First-principles data

| crystal | symmetry | system | method | remark | result |
|---|---|---|---|---|---|
| RbBe2F5 | C2 | - | r²SCAN | - | rms atomic displacement of rubidium per Cartesian direction at 298 K 0.150 Å; rms atomic displacement of beryllium per Cartesian direction at 298 K 0.121 Å; rms atomic displacement of fluorine per Cartesian direction at 298 K 0.152 Å |
| ZnSeO3 | Pnma | substitutional carbon impurity at the oxygen site (C_O), Wyckoff position 8d at (0.19, 0.08, 0.37), chemical potential limit that minimizes the defect formation energy | r2SCAN with HSE06 band edges | further charges may be stable | defect formation energy ΔH_D,q (q = +4, E_F = E_V) -0.31 eV; defect formation energy ΔH_D,q (q = +3, E_F = E_V) 1.37 eV |
| Mn2BaSe3 | Cmcm | - | r2SCAN with spin–orbit coupling | - | magnetic anisotropy energy density 0.055 MJ/m³; E_MAE 0.025 meV per magnetic atom |
| Pt2RhFe3 | P4/mmm | - | r²SCAN | - | V_zz at the Pt nucleus 4.38 ×10²¹ V/m²; (V_xx − V_yy)/V_zz at the Pt site 0.00 |